* a-HfO2/a-SiO2 stack, Hf atom (bonded to 5 O at 1.95 to 2.12 Å; 4.5 Å from the defect's centre; 1.3 Å into the amorphous HfO2 from the interface) at an O vacancy with added H (charge +3; 0.9 Å into the amorphous HfO2 from the interface) in a stack: r2SCAN ΔSCF on HSE06 geometries (remark: atoms' shifts narrowly missed their lab check; one small model of the interface; includes a wider rearrangement of the stack; atoms move off their sites; the passivant doesn't stay bonded at the defect; the frozen core made Hf's shifts 21% too large in test molecules) core-level Hf 4f binding-energy shift (relative to the mean line inside the amorphous HfO2 without the defect) 0.96 eV